formula & case & theory & work function φ [eV] \\
\hline
YScAgCu & (110)-oriented film, about 10 Å thick, with Lu for the outermost Y & HSE06 hybrid DFT & 3.50 \\